Q: What does rev-vdW-DF2 give for GeSeSnTe (Pmc2_1, No. 26)?
A: The unit-cell parameter a is 4.143 Å, the cell parameter along the b axis is 4.732 Å, the lattice parameter c is 11.47 Å, the density is 5.878 g/cm³, the mean nearest-neighbour (NN) spacing is 2.728 Å and the mean spacing of neighbouring layers is 5.734 Å.

Task: estimate the PBEsol result for Ag2Al3Co (P3m1, No. 156).
Answer: unit-cell parameter a 2.842 Å and lattice parameter c 12.88 Å

Task: estimate the PBE result for PdSiW (Pnma, No. 62).
Answer: unit-cell parameter a 6.517 Å, cell parameter along the b axis 3.641 Å, lattice parameter c 7.463 Å, density 11.94 g/cm³, mean nearest-neighbour (NN) spacing 2.447 Å and separation of the closest pair of atoms 2.356 Å

Q: What does PBE give for CdSSeZn (R3m, No. 160)?
A: The unit-cell parameter a is 4.092 Å and the lattice parameter c is 20.46 Å.

Task: estimate the PBE result for InGa3As2Sb2 (P3m1) (under +1.6% of biaxial strain in the (0001) plane).
Answer: unit-cell parameter a 4.360 Å and lattice parameter c 14.14 Å

Q: What does r2SCAN give for an As_Sn center in PdSnTh (F-43m, No. 216) (doped with 25% arsenic)?
A: The unit-cell parameter a is 6.730 Å, the mean dopant–neighbour distance over the 4 closest atoms is 2.934 Å and the volume change per atom is -2.163 %.

Q: What does PBEsol give for a sheet of NbSSe?
A: The unit-cell parameter a is 3.358 Å and the thickness excluding van der Waals radii is 3.226 Å.

Task: estimate the PBE result for a Ge_In center in AlInS3 (R3c, No. 161) (1 out of 6).
Answer: unit-cell parameter a 6.351 Å, lattice parameter c 16.99 Å, mean dopant–neighbour distance over the 6 closest atoms 2.571 Å and volume change per atom -0.668 %

Task: estimate the r2SCAN result for Zr substituting for Y in rock-salt YP (Fm-3m) (25% Zr).
Answer: unit-cell parameter a 5.567 Å, mean dopant–neighbour distance over the 6 closest atoms 2.784 Å and volume change per atom -5.926 %

Q: What does PBE give for Hf substituting for Ti in ZrTiSi2 (Pmn21) (1 in 8)?
A: The unit-cell parameter a is 3.736 Å, the cell parameter along the b axis is 6.802 Å, the lattice parameter c is 5.198 Å, the mean dopant–neighbour distance over the 7 closest atoms is 2.711 Å and the volume change per atom is 0.941 %.

Q: What does PBE give for a P_S center (next to 1 Mg and 3 Zn) in CdMgS4Zn2 (R3m, No. 160) (doped with 6.25% phosphorus)?
A: The unit-cell parameter a is 3.961 Å, the lattice parameter c is 39.50 Å, the mean dopant–neighbour distance over the 4 closest atoms is 2.411 Å and the volume change per atom is 0.200 %.

Q: What does r2SCAN give for Ge2NiPt (Pmn2_1, No. 31)?
A: The unit-cell parameter a is 3.619 Å, the cell parameter along the b axis is 5.512 Å, the lattice parameter c is 6.010 Å, the density is 11.05 g/cm³, the mean nearest-neighbour (NN) spacing is 2.424 Å and the separation of the closest pair of atoms is 2.410 Å.

Task: estimate the PBE+D3(BJ) result for ClPZr (P3m1, No. 156) (biaxially strained by +2.4% in the (0001) plane).
Answer: unit-cell parameter a 3.744 Å and lattice parameter c 5.867 Å

Task: estimate the PBE result for CuAu-ordered Ga2AsSb (P-4m2).
Answer: unit-cell parameter a 4.230 Å, lattice parameter c 5.993 Å, density 5.206 g/cm³, mean nearest-neighbour (NN) spacing 2.564 Å and average distance from Ga to its 4 nearest neighbors 2.593 Å

Task: estimate the PBEsol result for Ge3Si2 (Cm).
Answer: unit-cell parameter a 6.838 Å, cell parameter along the b axis 3.948 Å and lattice parameter c 16.27 Å

Task: estimate the rVV10 result for Bi2GeTe4 (R3m, No. 160).
Answer: unit-cell parameter a 4.422 Å and lattice parameter c 42.29 Å

Task: estimate the r2SCAN result for Si substituting for Ga (site 6 of 6) in Ga6AsSb5 (Cm) (1 in 18).
Answer: unit-cell parameter a 15.86 Å, cell parameter along the b axis 4.289 Å, lattice parameter c 10.21 Å, mean dopant–neighbour distance over the 4 closest atoms 2.636 Å and volume change per atom 0.273 %

Q: What does PBE give for Zn substituting for Si in TiSi (Pnma) (under +2.4% of biaxial strain in the (100) plane, 12.5% Zn)?
A: The unit-cell parameter a is 6.449 Å, the cell parameter along the b axis is 3.738 Å, the lattice parameter c is 5.131 Å, the mean dopant–neighbour distance over the 9 closest atoms is 2.648 Å and the volume change per atom is 0.775 %.

Q: What does PBEsol give for AsGa3Sb2 (I-4m2, No. 119)?
A: The unit-cell parameter a is 4.225 Å and the lattice parameter c is 17.83 Å.

Q: What does PBE+D3(BJ) give for a Sb_Se center (next to 3 W) in MoS2Se2W (P3m1, No. 156) (1 out of 8)?
A: The unit-cell parameter a is 3.219 Å, the lattice parameter c is 12.51 Å, the mean dopant–neighbour distance over the 3 closest atoms is 2.773 Å and the volume change per atom is 0.896 %.

Q: What does PBE give for a B_C center (site 2 of 3) in C5Ta4W (R-3m, No. 166) (1 out of 20)?
A: The unit-cell parameter a is 3.157 Å, the lattice parameter c is 38.64 Å, the mean dopant–neighbour distance over the 6 closest atoms is 2.250 Å and the volume change per atom is 0.391 %.

Q: What does r2SCAN give for a Zn_Al center in yttrium monoaluminate (R32, No. 155) (1 out of 8)?
A: The unit-cell parameter a is 5.365 Å, the lattice parameter c is 13.91 Å, the mean dopant–neighbour distance over the 6 closest atoms is 2.199 Å and the volume change per atom is 1.643 %.

Task: estimate the r2SCAN result for IrPt3Si4 (Pm, No. 6).
Answer: unit-cell parameter a 5.510 Å, cell parameter along the b axis 3.591 Å and lattice parameter c 5.985 Å

Q: What does PBEsol give for a Bi_Si center in cristobalite silicon(IV) oxide (P4_12_12, No. 92) (1 out of 8)?
A: The unit-cell parameter a is 5.073 Å, the lattice parameter c is 7.353 Å and the mean dopant–neighbour distance over the 4 closest atoms is 2.098 Å.

Task: estimate the PBEsol result for a Si_Ga center in zinc-blende gallium mononitride (F-43m, No. 216) (1 out of 16).
Answer: unit-cell parameter a 4.494 Å, mean dopant–neighbour distance over the 4 closest atoms 1.786 Å and volume change per atom -0.154 %

Task: estimate the PBEsol result for a S_As center (site 2 of 4) in Al5As6Ga (Pmm2, No. 25) (1 out of 12).
Answer: unit-cell parameter a 4.041 Å, cell parameter along the b axis 11.99 Å, lattice parameter c 5.653 Å, mean dopant–neighbour distance over the 4 closest atoms 2.453 Å and volume change per atom -0.695 %

Task: estimate the PBEsol result for Mo6W (C2/m, No. 12).
Answer: unit-cell parameter a 18.02 Å, cell parameter along the b axis 4.437 Å, lattice parameter c 2.711 Å, density 11.70 g/cm³, mean nearest-neighbour (NN) spacing 2.710 Å and cell angle beta (conventional cell) 95.76 deg

Q: What does PBEsol give for proustite silver orthothioarsenite?
A: The unit-cell parameter a is 10.63 Å and the lattice parameter c is 8.783 Å.
In the lab, it shows a = 10.8, c = 8.69 Å (proustite).

Q: What does r2SCAN give for a Sb_S center (site 4 of 5) in a sheet of MoNb2S10W2 (1 out of 20)?
A: The unit-cell parameter a is 3.268 Å, the cell parameter along the b axis is 14.19 Å, the thickness excluding van der Waals radii is 3.682 Å, the mean dopant–neighbour distance over the 3 closest atoms is 2.849 Å and the change in the in-plane area per atom is -0.158 %.

Task: estimate the PBEsol result for O6Pb2ScTa (Amm2, No. 38).
Answer: unit-cell parameter a 8.092 Å, cell parameter along the b axis 5.757 Å and lattice parameter c 5.829 Å

Q: What does PBEsol give for Ba2GaO6V (Fm-3m, No. 225)?
A: The unit-cell parameter a is 7.883 Å, the density is 6.661 g/cm³, the mean nearest-neighbour (NN) spacing is 2.095 Å and the average distance from Ba to its 12 nearest neighbors is 2.788 Å.

Q: What does PBEsol give for a N_C center in niobium hemicarbide (P-3m1, No. 164) (doped with 16.7% nitrogen)?
A: The unit-cell parameter a is 3.107 Å, the lattice parameter c is 4.925 Å, the mean dopant–neighbour distance over the 6 closest atoms is 2.166 Å and the volume change per atom is -0.484 %.